Calculated properties

Zr at an W site in a-WSi2 (mean over sites) was studied in RPBE on r2SCAN geometries (remark: not checked against measurements; a learned potential made the glass; other atoms move most in some hops; only 2 sites gave a value; sites were chosen for an easy hop of the host's atom), where its energy barrier for hopping into an adjacent W vacancy equals 0.59 eV and its vacancy-hop activation energy relative to W self-diffusion (migration barrier difference minus binding energy) equals -1.88 eV.

Hf at an W site in a-W50Si20N30 (mean over sites) was studied in r²SCAN (remark: not checked against measurements; a learned potential made the glass; some hops end in hardly any well; sites were chosen for an easy hop of the host's atom), where its energy barrier for hopping into an adjacent W vacancy equals 0.91 eV.